DFT results

r2SCAN meta-GGA predicts that Mg3Cr2Si3O12 in Ia-3d has a net magnetic moment of 0.00 μB/atom. r2SCAN+rVV10 predicts that TlGa(SeO4)2 in P321 has a net magnetic moment of 0.00 μB/atom. r2SCAN meta-GGA gives Ca2In5Bi in P4/mmm a net magnetic moment of 0.00 μB/atom. r2SCAN+rVV10 gives NiAs-type BeTe in P6_3/mmc a net magnetic moment of 0.00 μB/atom.